DFT results

[DFT-r2SCAN] La3Si6N11 in P4bm, (111) surface (remark: from the mean of two faces 1.3 eV apart): semilocal ionisation energy = 5.00 eV, semilocal electron affinity = 1.55 eV
[r2SCAN+rVV10] Mo2Re2O13 in Cmc21, (100) surface: semilocal ionisation energy = 9.14 eV, semilocal electron affinity = 6.81 eV
[DFT-r2SCAN] yttrium monoaluminate in Pbcm, (010) slab, against: GaAs (remark: about 0.7 eV less on a face of like energy): semilocal ionisation energy = 7.14 eV, semilocal electron affinity = 1.22 eV
[r2SCAN+rVV10] NaBa2PI2 in P-3m1, (01-12) slab: semilocal ionisation energy = 3.63 eV, semilocal electron affinity = 1.95 eV
[r2SCAN+rVV10] Cs2Mg25H52 in C2/m, (001) surface: semilocal ionisation energy = 2.64 eV, semilocal electron affinity = -0.69 eV
[r2SCAN+rVV10] aluminium thiophosphate in P2_1/c, (100) slab: semilocal ionisation energy = 6.49 eV, semilocal electron affinity = 3.62 eV
[DFT-r2SCAN] hafnium zirconate in P-1, (11-1) slab: semilocal ionisation energy = 7.19 eV, semilocal electron affinity = 2.89 eV
[r2SCAN+rVV10] chalcopyrite CuBS2, (110) slab, against: water: semilocal ionisation energy = 5.33 eV, semilocal electron affinity = 3.43 eV
[r2SCAN+rVV10] Cd7(SH)S6Cl in P2_1/m, (001) slab: semilocal ionisation energy = 6.09 eV, semilocal electron affinity = 4.31 eV
[r2SCAN+rVV10] Ba3Sr(O2)4 in Cmmm, (100) slab (remark: from the mean of two faces 0.3 eV apart; the crystal distorts in a learned potential): semilocal ionisation energy = 4.74 eV, semilocal electron affinity = 1.99 eV
[r2SCAN+rVV10] CdZn7P16 in C2, (001) slab: semilocal ionisation energy = 4.62 eV, semilocal electron affinity = 3.11 eV
[r2SCAN+rVV10] Mn4O4(HF)2(H5O2)(OH)4F5 in P-1, (001) slab (remark: from the mean of two faces 0.4 eV apart): semilocal ionisation energy = 7.73 eV, semilocal electron affinity = 6.54 eV
[r2SCAN+rVV10] BiAlSnO6 in P4_2nm, (110) slab: semilocal ionisation energy = 7.95 eV, semilocal electron affinity = 7.00 eV
[r2SCAN+rVV10] Sn(SeO4)F2 in P4/n, (001) surface: semilocal ionisation energy = 10.48 eV, semilocal electron affinity = 6.32 eV
[r2SCAN+rVV10] CrSn2O4(PO4)2 in P2_1/c, (001) slab: semilocal ionisation energy = 9.16 eV, semilocal electron affinity = 6.73 eV
[DFT-r2SCAN] titanium(IV) pyrophosphate in P6_3/m, (10-10) slab (remark: the crystal distorts in a learned potential): semilocal ionisation energy = 10.91 eV, semilocal electron affinity = 7.39 eV